Simulation summary

With HSE06 hybrid DFT, we obtain for Sr2ZnO2Br2 (space group C2/m) a computed bandgap of 5.04 eV. Calculations on Mg4CdO5 (space group C2/m) with GGA-PBEsol yield a static dielectric constant κ of 13.2.